Simulation summary

PbTi₂LiO₆ (space group C2/c) by DFT (PBEsol) => DOS within ~0.4 eV of EF 0.185 states/eV per atom
Cu2HgGeTe4 (space group Aem2) by r2SCAN meta-GGA => DOS within ~0.4 eV of EF 0.295 states/eV per atom, energy relative to the ordered I4̄2m structure 56.37 meV/atom
InAl₂Ru₁₂ (space group I4/m) by BLYP (remark: doubtful: the average over energy may be far from the value at the Fermi level itself, and can even change the other way) => DOS within ~0.4 eV of EF 1.174 states/eV per atom
WPSe₅ (space group C2/c) by HSE06 hybrid DFT => DOS within ~0.4 eV of EF 0.328 states/eV per atom
Al₁₂Mn (space group Im3̄), (001)-plane biaxial strain: +1.5% by DFT-LDA => DOS within ~0.4 eV of EF 0.313 states/eV per atom
Fe₁₅Pt (space group Pm3̄m), +0.5% uniaxial strain parallel to [001] by r2SCAN meta-GGA => DOS within ~0.4 eV of EF 0.608 states/eV per atom, DOS spin polarization near EF -43.48 %, largest atomic spin magnetic moment 2.704 μ_B
Sc4CSeS2 (space group Cmme) by r2SCAN meta-GGA => DOS within ~0.4 eV of EF 0.359 states/eV per atom, energy relative to the ordered I4/mmm structure 12.89 meV/atom
In₅AgAuPd₅ (space group Cm), +1% equibiaxial strain in (100), other strain components zero by r2SCAN meta-GGA => DOS within ~0.4 eV of EF 0.375 states/eV per atom, strain energy 2.999 meV/atom, average of the two in-plane principal stresses (tension taken as positive) 2.261 GPa
Pt₃NiSrS₅O₃ (space group Cm) by DFT (PBEsol) => DOS within ~0.4 eV of EF 0.395 states/eV per atom, DOS spin polarization near EF 11.68 %, largest atomic spin magnetic moment 1.117 μ_B
Ni₃TaSi₂ (space group C2/m) by r2SCAN-L => DOS within ~0.4 eV of EF 0.581 states/eV per atom
WNi2Si3 (space group Pmc21), -0.75% biaxial strain in the (100) plane by DFT (PBEsol) => DOS within ~0.4 eV of EF 0.236 states/eV per atom, strain energy 1.278 meV/atom, average of the two in-plane principal stresses (tension taken as positive) -2.195 GPa
Cu₆NbTi₅ (space group Immm), keeping the Ti₅NbIr₆ lattice by r2SCAN+SOC => DOS within ~0.4 eV of EF 1.022 states/eV per atom
HfWO₄ (space group P4/nbm) by r2SCAN meta-GGA (remark: doubtful: a missing or small moment may come from starting with too little spin, or none) => DOS within ~0.4 eV of EF 0.596 states/eV per atom
AuFe₈ (space group Immm), spin polarization neglected by MS-PBEl (remark: doubtful: the cells may differ in a second way, such as a distortion that only some of them made, so their differences needn't come from the stated change) => DOS within ~0.4 eV of EF 1.481 states/eV per atom
CdZnAu₂Mg₄Ba₂ (space group P4mm) by DFT (PBEsol) (remark: doubtful) => DOS within ~0.4 eV of EF 0.585 states/eV per atom
MnNi2Bi (space group P4/mmm) by DFT (PBEsol) (remark: doubtful: it relaxed to a cell whose proportions differ from the given one's by over 8%) => DOS within ~0.4 eV of EF 0.768 states/eV per atom, largest atomic spin magnetic moment 3.313 μ_B